{"formula": "amorphous 1:3:6 indium-gallium-zinc oxide", "case": "O atom (bonded to 1 Ga and 2 Zn; 2.82 Å from the defect) at an O vacancy (charge +2; the missing O was bonded to 1 Ga and 3 Zn; nearest metals Zn at 2.1 Å, Zn at 2.4 Å, Ga at 2.5 Å, Ga at 2.9 Å and Zn at 3.2 Å)", "xc": "HSE06 on r²SCAN geometries", "remark": "such values missed their lab check; a learned potential made the glass; the structure isn't a minimum in HSE06; includes a lasting rearrangement of the glass", "C_Q (e²qQ/h) of ¹⁷O [MHz]": 6.01}
{"formula": "low-density a-InGaZnO4 model with ρ = 4.75 g·cm⁻³", "case": "O atom (bonded to 2 In and 1 Ga; to 2 In and 2 Ga without the defect; 1.58 Å from the defect) at interstitial H (charge -1; as a hydroxyl; nearest metals Ga at 2.4 Å, In at 2.5 Å, In at 2.6 Å, In at 2.8 Å and Ga at 3.0 Å)", "xc": "HSE06 on r²SCAN geometries", "remark": "such values missed their lab check; a learned potential made the glass; it may ionize in a larger cell; metals trap two of the electrons, and in HSE06 such forms are almost never as stable as charge +1", "C_Q (e²qQ/h) of ¹⁷O [MHz]": 4.63}
{"formula": "amorphous In-Zn oxide (In:Zn = 2:1)", "case": "O atom (bonded to 1 In and 2 Zn at 1.94 to 2.10 Å), defect-free, quenched sample 1", "xc": "r2SCAN", "remark": "such values missed their lab check; a learned potential made the glass", "C_Q (e²qQ/h) of ¹⁷O [MHz]": 4.26, "EFG tensor asymmetry": 0.84}
{"formula": "amorphous 5:1:3 indium-gallium-zinc oxide", "case": "O atom (bonded to 2 In and 2 Zn; 3.59 Å from the defect) (the lower in coupling of 2 such) at interstitial H (charge +1; as a hydroxyl; nearest metals Zn at 2.6 Å, In at 2.8 Å, Zn at 2.8 Å, In at 2.9 Å and Ga at 3.0 Å)", "xc": "HSE06 on r²SCAN geometries", "remark": "such values missed their lab check; a learned potential made the glass; includes a lasting rearrangement of the glass; the sign means little, as η is near 1", "C_Q (e²qQ/h) of ¹⁷O [MHz]": -1.73}
{"formula": "amorphous 2:3:1 indium-gallium-zinc oxide", "case": "O atom (bonded to 3 Ga; 3.73 Å from the defect) at an O vacancy (charge +2; the missing O was bonded to 1 In and 2 Ga; nearest metals Ga at 2.2 Å, In at 2.3 Å, Ga at 2.4 Å, Ga at 3.4 Å and Zn at 3.5 Å)", "xc": "HSE06 on r²SCAN geometries", "remark": "such values missed their lab check; a learned potential made the glass", "C_Q (e²qQ/h) of ¹⁷O [MHz]": 5.10}
{"formula": "amorphous In-Ga-Zn oxide (In:Ga:Zn = 1:1:2)", "case": "O atom (bonded to 2 In and 2 Zn; 3.28 Å from the defect) at an O vacancy (charge 0; the missing O was bonded to 1 Ga and 2 Zn; nearest metals Ga at 1.5 Å, Zn at 1.6 Å, Zn at 2.0 Å, Zn at 3.5 Å and Zn at 3.6 Å)", "xc": "HSE06 on r²SCAN geometries", "remark": "such values missed their lab check; a learned potential made the glass; the sign means little, as η is near 1", "C_Q (e²qQ/h) of ¹⁷O [MHz]": -2.20}
{"formula": "amorphous In-Ga mixed oxide with a molar In-to-Ga ratio of 3:1", "case": "O atom (bonded to 3 In; 2.55 Å from the defect) at an O vacancy holding one H (charge -1; as H on metal; the missing O was bonded to 3 In and 1 Ga; nearest metals Ga at 1.3 Å, In at 1.7 Å, In at 2.6 Å, In at 2.6 Å and In at 3.7 Å)", "xc": "LAK on r²SCAN geometries", "remark": "such values missed their lab check; a learned potential made the glass; metals trap two of the electrons, and in HSE06 such forms are almost never as stable as charge +1", "C_Q (e²qQ/h) of ¹⁷O [MHz]": 5.42}
{"formula": "amorphous In-Ga oxide (In:Ga = 2:1)", "case": "O atom (bonded to 4 In; 3.60 Å from the defect) at an O vacancy (charge 0; the missing O was bonded to 3 In and 1 Ga; nearest metals In at 1.7 Å, In at 2.0 Å, Ga at 2.2 Å, In at 2.7 Å and Ga at 3.3 Å)", "xc": "r2SCAN", "remark": "such values missed their lab check; a learned potential made the glass; includes a lasting rearrangement of the glass", "C_Q (e²qQ/h) of ¹⁷O [MHz]": 2.16, "EFG tensor asymmetry": 0.12}
{"formula": "amorphous In-Ga oxide (In:Ga = 1:2)", "case": "O atom (bonded to 3 Ga at 1.85 to 1.96 Å), defect-free, quenched sample 1", "xc": "r²SCAN with semicore states", "remark": "such values missed their lab check; a learned potential made the glass", "C_Q (e²qQ/h) of ¹⁷O [MHz]": 4.00}
{"formula": "amorphous In-Zn mixed oxide with a molar In-to-Zn ratio of 1:1", "case": "O atom (bonded to 3 In and 1 Zn; 2.82 Å from the defect) at an O vacancy (charge +2; the missing O was bonded to 2 In and 2 Zn; nearest metals Zn at 2.1 Å, In at 2.3 Å, In at 2.5 Å, Zn at 3.0 Å and Zn at 3.1 Å)", "xc": "HSE06 on r²SCAN geometries", "remark": "such values missed their lab check; a learned potential made the glass", "C_Q (e²qQ/h) of ¹⁷O [MHz]": 2.58}
{"formula": "amorphous In-Ga-Zn oxide (In:Ga:Zn = 4:2:3)", "case": "O atom (bonded to 2 In, 1 Ga and 1 Zn; 3.52 Å from the defect) at an O vacancy (charge 0; the missing O was bonded to 1 In, 1 Ga and 1 Zn; nearest metals In at 1.4 Å, Zn at 1.9 Å, Zn at 2.7 Å, Ga at 3.1 Å and In at 3.4 Å)", "xc": "LAK on r²SCAN geometries", "remark": "such values missed their lab check; a learned potential made the glass; the sign means little, as η is near 1", "C_Q (e²qQ/h) of ¹⁷O [MHz]": 3.10}
{"formula": "amorphous 4:1:1 indium-gallium-zinc oxide", "case": "O atom (neighbours In at 2.10 Å (which has 5 O), Zn at 2.15 Å (4 O), In at 2.15 Å (5 O), In at 2.19 Å (6 O); 2.65 Å from the defect) at an O vacancy holding one H (charge +1; as H on metal; the missing O was bonded to 3 In and 1 Ga; nearest metals In at 2.2 Å, In at 2.3 Å, Zn at 2.8 Å, In at 2.8 Å and Ga at 3.3 Å)", "xc": "LAK on r²SCAN geometries", "remark": "such values missed their lab check; a learned potential made the glass", "C_Q (e²qQ/h) of ¹⁷O [MHz]": -2.38, "EFG tensor asymmetry": 0.44}
{"formula": "amorphous Ga-Zn mixed oxide with a molar Ga-to-Zn ratio of 1:2", "case": "O atom (neighbours Zn at 1.87 Å (which has 4 O), Zn at 1.88 Å (4 O), Zn at 1.93 Å (4 O); 2.84 Å from the defect) at an O vacancy holding one H (charge -1; as H on metal; the missing O was bonded to 4 Zn; nearest metals Zn at 1.6 Å, Zn at 1.8 Å, Zn at 1.9 Å, Zn at 2.1 Å and Zn at 2.9 Å)", "xc": "LAK on r²SCAN geometries", "remark": "such values missed their lab check; a learned potential made the glass; it may ionize in a larger cell; metals trap two of the electrons, and in HSE06 such forms are almost never as stable as charge +1", "C_Q (e²qQ/h) of ¹⁷O [MHz]": 4.08, "EFG tensor asymmetry": 0.62}
{"formula": "a-Ga2O3", "case": "O atom (bonded to 3 Ga at 1.82 to 2.01 Å) (the lower in coupling of 2 such), sample 4, generated by quenching, no defect introduced", "xc": "r²SCAN with semicore states", "remark": "such values missed their lab check; a learned potential made the glass", "C_Q (e²qQ/h) of ¹⁷O [MHz]": 5.69}
{"formula": "amorphous 1:3:2 indium-gallium-zinc oxide", "case": "O atom (neighbours Ga at 1.96 Å (which has 5 O), Zn at 1.97 Å (4 O), Zn at 1.98 Å (5 O), Zn at 2.06 Å (4 O); 3.55 Å from the defect) at an O vacancy (charge 0; the missing O was bonded to 1 In, 1 Ga and 2 Zn; nearest metals Ga at 1.4 Å, Zn at 1.4 Å, In at 2.5 Å, Zn at 2.7 Å and Zn at 3.4 Å)", "xc": "LAK on r²SCAN geometries", "remark": "such values missed their lab check; a learned potential made the glass", "C_Q (e²qQ/h) of ¹⁷O [MHz]": 2.80, "EFG tensor asymmetry": 0.23}
{"formula": "amorphous In-Ga-Zn oxide (In:Ga:Zn = 1:1:4)", "case": "O atom (bonded to 1 In and 3 Zn; 2.09 Å from the defect) at interstitial H (charge -1; as H on metal; nearest metals Ga at 1.5 Å, In at 2.3 Å, Zn at 2.5 Å, Zn at 2.5 Å and Zn at 3.1 Å)", "xc": "r2SCAN", "remark": "such values missed their lab check; a learned potential made the glass; usually not the lowest form at this charge; includes a lasting rearrangement of the glass; the sign means little, as η is near 1", "C_Q (e²qQ/h) of ¹⁷O [MHz]": -2.41, "EFG tensor asymmetry": 0.94}
{"formula": "amorphous In2O3", "case": "O atom (bonded to 4 In at 2.08 to 2.18 Å), defect-free, quenched sample 1", "xc": "r2SCAN", "remark": "such values missed their lab check; a learned potential made the glass", "C_Q (e²qQ/h) of ¹⁷O [MHz]": -2.05, "EFG tensor asymmetry": 0.55}
{"formula": "amorphous In-Ga-Zn oxide (In:Ga:Zn = 3:1:1)", "case": "O atom (bonded to 4 In; 3.68 Å from the defect) at an O vacancy (charge +2; the missing O was bonded to 2 In and 2 Zn; nearest metals Zn at 2.2 Å, In at 2.4 Å, In at 2.5 Å, Zn at 2.7 Å and Ga at 3.4 Å)", "xc": "HSE06 on r²SCAN geometries", "remark": "such values missed their lab check; a learned potential made the glass", "C_Q (e²qQ/h) of ¹⁷O [MHz]": -1.84}
{"formula": "amorphous Ga-Zn mixed oxide with a molar Ga-to-Zn ratio of 5:1", "case": "O atom (bonded to 3 Ga; 3.57 Å from the defect) at an O vacancy holding one H (charge -1; as H on metal; the missing O was bonded to 2 Ga and 1 Zn; nearest metals Ga at 1.2 Å, Ga at 1.8 Å, Zn at 2.5 Å, Ga at 3.3 Å and Ga at 3.3 Å)", "xc": "HSE06 on r²SCAN geometries", "remark": "such values missed their lab check; a learned potential made the glass; metals trap two of the electrons, and in HSE06 such forms are almost never as stable as charge +1", "C_Q (e²qQ/h) of ¹⁷O [MHz]": 5.43}
{"formula": "amorphous 2:1:1 indium-gallium-zinc oxide", "case": "O atom (bonded to 2 In, 1 Ga and 1 Zn at 1.87 to 2.24 Å), sample 7, generated by quenching, no defect introduced", "xc": "HSE06 on r²SCAN geometries", "remark": "such values missed their lab check; a learned potential made the glass", "C_Q (e²qQ/h) of ¹⁷O [MHz]": -2.83}
{"formula": "amorphous In-Ga-Zn oxide (In:Ga:Zn = 2:1:2)", "case": "O atom (bonded to 1 Ga and 3 Zn; 2.84 Å from the defect) at an O vacancy (charge +2; the missing O was bonded to 2 In and 1 Zn; nearest metals In at 2.3 Å, In at 2.4 Å, Zn at 2.8 Å, In at 2.8 Å and In at 3.1 Å)", "xc": "r2SCAN", "remark": "such values missed their lab check; a learned potential made the glass", "C_Q (e²qQ/h) of ¹⁷O [MHz]": -2.77, "EFG tensor asymmetry": 0.86}
{"formula": "amorphous 3:1:2 indium-gallium-zinc oxide", "case": "O atom (neighbours Zn at 2.02 Å (which has 4 O), Zn at 2.02 Å (4 O), In at 2.08 Å (5 O), In at 2.10 Å (5 O); 2.67 Å from the defect) at an O vacancy (charge +2; the missing O was bonded to 4 In; nearest metals In at 2.0 Å, In at 2.3 Å, In at 2.4 Å, In at 2.4 Å and Ga at 3.3 Å)", "xc": "r2SCAN", "remark": "such values missed their lab check; a learned potential made the glass; includes a lasting rearrangement of the glass; the sign means little, as η is near 1", "C_Q (e²qQ/h) of ¹⁷O [MHz]": 3.22, "EFG tensor asymmetry": 1}
{"formula": "amorphous In-Zn oxide (In:Zn = 1:3)", "case": "O atom (bonded to 1 In and 3 Zn at 2.01 to 2.16 Å), defect-free, quenched sample 1", "xc": "r²SCAN with semicore states", "remark": "such values missed their lab check; a learned potential made the glass", "C_Q (e²qQ/h) of ¹⁷O [MHz]": 1.99}
{"formula": "amorphous In-Zn mixed oxide with a molar In-to-Zn ratio of 1:2", "case": "O atom (bonded to 2 In and 1 Zn; to 2 In and 2 Zn without the defect; 2.85 Å from the defect) at an O vacancy (charge +2; the missing O was bonded to 4 In; nearest metals In at 2.4 Å, In at 2.4 Å, In at 2.5 Å, In at 2.7 Å and Zn at 3.0 Å)", "xc": "LAK on r²SCAN geometries", "remark": "such values missed their lab check; a learned potential made the glass; the structure isn't a minimum in HSE06; the sign means little, as η is near 1", "C_Q (e²qQ/h) of ¹⁷O [MHz]": -4.55}
{"formula": "amorphous 2:2:1 indium-gallium-zinc oxide", "case": "O atom (bonded to 1 In, 1 Ga and 1 Zn; 3.88 Å from the defect) at interstitial H (charge +1; as a hydroxyl; nearest metals Ga at 2.4 Å, Zn at 2.6 Å, In at 2.7 Å, Ga at 2.8 Å and In at 2.9 Å)", "xc": "r2SCAN", "remark": "such values missed their lab check; a learned potential made the glass", "C_Q (e²qQ/h) of ¹⁷O [MHz]": 4.80, "EFG tensor asymmetry": 0.48}
{"formula": "amorphous In-Ga-Zn oxide (In:Ga:Zn = 3:2:1)", "case": "O atom (bonded to 2 In and 1 Zn at 1.96 to 2.07 Å), defect-free, quenched sample 2", "xc": "r²SCAN with semicore states", "remark": "such values missed their lab check; a learned potential made the glass", "C_Q (e²qQ/h) of ¹⁷O [MHz]": 5.07}